First-principles data

Cs3KRb2Cl3Br3 (Cmm2), (010) biaxial strain, ε = +1.2%; DFT-PBE; cell length a: 5.973 Å; lattice constant b: 17.52 Å; length of lattice vector c: 8.482 Å; theoretical density: 3.571 g/cm^3; average nearest-neighbour interatomic distance: 3.545 Å; distance from rubidium to the closest atom in its first coordination shell: 3.498 Å